With DFT (LDA), we obtain for a sheet of Bi3SbAs2Se3Te6 (remark: doubtful: it includes the strain energy of another functional's geometry) a mixing enthalpy ΔH_mix with respect to BiSbSeTe2 and BiAsSeTe2 in the same 2D structure of 9.050 meV per atom.